Calculated properties

## LaSi2NbO8 in I-4m2
HSE03 results
calculated bandgap: 3.43 eV

## YNi2B2C (yttrium nickel borocarbide) in I4/mmm, (100) surface, 5.3 Å film
DFT (PBE) results
work function: 4.04 eV